First-principles data

According to ωB97M-V//ωB97X-D3(BJ), gaseous TiF(OH)2⁺ (cation of: fluorodihydroxotitanium) has a lowest-energy spin multiplicity of 1. According to ωB97M-V//ωB97X-D3(BJ), gaseous PbOCl⁻ (anion of: chlorooxolead) has a lowest-energy spin multiplicity of 1.